DFT results

HISS + transition-state theory with r2SCAN prefactors run on V_O in amorphous In-Ga-Zn-O (In:Ga:Zn = 4:2:3 at. ratio), 168-atom sample no. 6 (remark: a learned potential made the glass; not checked against measurements; corrected for the glass's own relaxation) finished: log10 of the diffusion pre-exponential factor D_0 in cm²/s, charge state +2, 100 to 400 °C = -0.8
r2SCAN + transition-state theory run on H interstitial in amorphous In-Ga-Zn-O (In:Ga:Zn = 3:1:2), 168-atom sample no. 7 (remark: a learned potential made the glass; the activation energy is too high, to judge by measurements) finished: log10 of the diffusion pre-exponential factor D_0 in cm²/s, charge state +1, 100 to 400 °C = -0.7
HSE06 + transition-state theory with r2SCAN prefactors run on interstitial H in amorphous In2O3, 180-atom sample no. 5 (remark: a learned potential made the glass; the activation energy is too high, to judge by measurements) finished: log10 of the diffusion pre-exponential factor D_0 in cm²/s, charge state +1, 100 to 400 °C = -1.2
HSE06 (relaxed in HSE06) + transition-state theory with r2SCAN prefactors run on H interstitial in amorphous In-Ga-Zn-O (In:Ga:Zn = 4:1:1), 174-atom sample no. 6 (remark: a learned potential made the glass; the activation energy is too high, to judge by measurements) finished: log10 of the diffusion pre-exponential factor D_0 in cm²/s, charge state +1, 100 to 400 °C = 0.4
r2SCAN + transition-state theory run on a-In-Ga-O (In:Ga = 2:1) containing an H_i defect, 180-atom sample no. 4 (remark: a learned potential made the glass; the activation energy is too high, to judge by measurements) finished: log10 of the diffusion pre-exponential factor D_0 in cm²/s, charge state +1, 100 to 400 °C = -2.4
DD-PBE0 + transition-state theory with r2SCAN prefactors run on H interstitial defect in amorphous InGaZnO4, 168-atom sample no. 1 (remark: a learned potential made the glass; the activation energy is too high, to judge by measurements) finished: log10 of the diffusion pre-exponential factor D_0 in cm²/s, charge state +1, 100 to 400 °C = -0.2
HISS + transition-state theory with r2SCAN prefactors run on vacant O site in amorphous Ga–Zn oxide (Ga:Zn = 2:1), 168-atom sample no. 2 (remark: a learned potential made the glass; not checked against measurements) finished: log10 of the diffusion pre-exponential factor D_0 in cm²/s, charge state +2, 100 to 400 °C = -0.2
r2SCAN + transition-state theory run on a-In-Ga-O (In:Ga = 1:5) containing an H_i defect, 180-atom sample no. 2 (remark: a learned potential made the glass; the activation energy is too high, to judge by measurements) finished: log10 of the diffusion pre-exponential factor D_0 in cm²/s, charge state +1, 100 to 400 °C = -1.7